gaseous BCl2(OEt), name: dichloro(ethoxy)borane
functional: ωB97M-V without VV10//ωB97X-D3(BJ)
dipole moment: 2.63 D

monoclinic hafnium oxide (No. 14), N incorporated on the O sublattice, substitutional on Wyckoff letter e (multiplicity 4), CN(Hf) = 3, CN(O) = 1, overall mean neighbour distance 2.19 Å
functional: DD-RSH-CAM
remark: a charge may not be stable; this method missed its lab check
transition level above valence band (+4/+3): 1.98 eV
transition level below conduction band (+4/+3): 4.80 eV
transition level above valence band (+3/+2): 2.05 eV
transition level below conduction band (+3/+2): 4.73 eV
transition level above valence band (+2/+1): 2.39 eV
transition level below conduction band (+2/+1): 4.39 eV

amorphous InGaZnO4, metal atom (of those within 4 Å) whose 1s level changes most at an O vacancy (charge +2)
functional: r²SCAN ΔSCF
remark: not checked against measurements; a learned potential made the glass; without the cell's charged background, about 0.2 eV higher per unit of positive charge; some sites include a lasting rearrangement of the glass
core-level Ga 2p binding-energy shift (relative to its element's mean in the defect-free film, mean over 11 sites where that is Ga): 0.49 eV
core-level Ga 2p binding-energy shift (relative to its element's mean in the defect-free film, lowest of 11 sites where that is Ga): -0.11 eV
core-level Ga 2p binding-energy shift (relative to its element's mean in the defect-free film, highest of 11 sites where that is Ga): 0.87 eV
core-level In 3d binding-energy shift (relative to its element's mean in the defect-free film, mean over 21 sites where that is In): 0.41 eV
core-level In 3d binding-energy shift (relative to its element's mean in the defect-free film, lowest of 21 sites where that is In): -0.17 eV
core-level In 3d binding-energy shift (relative to its element's mean in the defect-free film, highest of 21 sites where that is In): 0.84 eV

reaction Mo((CH3)3CN)2(N(CH3)2)2* → Mo((CH3)3CN)2(CH3NCH2)(N(CH3)2)* + H* on Mo(110) precovered with 1.1 (CH3)3CN per nm², surface cell area 1.75 nm²
functional: r²SCAN+rVV10//rev-vdW-DF2
remark: the same calculation in rev-vdW-DF2 missed its lab check on clean surfaces' barriers
energy of the transition state relative to the gas-phase reactant: -4.44 eV
energy of the transition state less that on the clean surface, both relative to the gas: 0.39 eV

bare Ru(0001), band of the rock of CH2 bonded to C and S (mixed with the rock of CH3 bonded to C; one mode per cell) at the reacting site after the step EtSH → SEt* + H* (EtSH dissociates at a bond to H), 1.0 nm² cell
functional: r²SCAN+rVV10
remark: not checked against measurements; the product may have lower forms
infrared intensity (per cell, field normal to the surface): 0.0 km/mol

NiAl (Pm-3m), free-standing 0.94 nm diameter [110] nanowire, 24 atoms per repeat, as Al12Ni12, 300 K, current along the wire
functional: PBEsol on rescaled r²SCAN geometries
remark: not checked against measurements
ballistic conductance: 8.40 G₀
ballistic conductance per cross-sectional area: 0.936 ×10¹⁵ S/m²
ratio to the bulk's ballistic conductance per area: 0.907
ratio to the bulk's conductivity (at the same constant relaxation time): 0.687

(001)-oriented monoclinic HfO2 on amorphous SiO2, O atom (bonded to 1 Si at 1.65 Å and 2 Hf at 2.11 to 2.44 Å; 1.5 Å from the defect's centre; 0.3 Å into the monoclinic HfO2 from the interface) at an O vacancy (charge +2; 1.8 Å into the monoclinic HfO2 from the interface) in a stack
functional: r²SCAN ΔSCF on HSE06 geometries
remark: atoms' shifts narrowly missed their lab check; one small model of the interface; atoms move off their sites
core-level O 1s binding-energy shift (relative to the same atom without the defect): 1.77 eV

Zr3Pd4 (R-3), r2SCAN structure
functional: PBEsol + Boltzmann transport with a constant mean free path
remark: the same calculation in r2SCAN missed its lab check; a component's sign depends on the scattering that is assumed
ordinary weak-field Hall coefficient at 295 K (negative if electron-like) (field along a): 4.39 ×10⁻¹⁰ m³/C
ordinary weak-field Hall coefficient at 295 K (negative if electron-like) (field along c): 1.72 ×10⁻¹⁰ m³/C
ordinary weak-field Hall coefficient at 295 K (negative if electron-like) (averaged over directions): 3.50 ×10⁻¹⁰ m³/C

the gas-phase dissociative ionization e⁻ + AlMe2(OEt) → AlMe(OEt) + CH3⁺ + 2 e⁻
functional: PBE0-D3(BJ)//ωB97X-D3(BJ)
remark: not checked against measurements
thermochemical threshold energy at 0 K: 13.36 eV

the asymmetric 82° grain boundary (-1 3 -2)/(-1 0 1) in C54 TiSi2, with a the shortest axis and c the longest
functional: LAK + Landauer transport
remark: the same calculation in r2SCAN missed its lab check on pure metals' clean boundaries; a lower structure may exist; a form of nearly equal energy has another resistance
specific resistance: 1.97 fΩ m²
mean electron reflection probability (incident from the (-1 3 -2) grain): 55.3 %
mean electron reflection probability (incident from the (-1 0 1) grain): 56.4 %
Landauer conductance per area: 0.2830 ×10¹⁵ S/m²

cubic iridium (No. 225), vacancy-assisted Fe migration, substituting for Ir, as a complex with a vacant Ir site
functional: PBEsol on r²SCAN geometries
magnetic moment of Fe (in the lowest state): 2.15 μB

aluminum ad-atom on a single freestanding sheet of 2H-phase WSe2
functional: HSE06
remark: not checked against measurements
formation energy when neutral (from fcc Al): 2.71 eV